Simulation summary

[PBEsol] WCrMg2O8 (space group Amm2, No. 38): electron effective mass = 3.20 m_e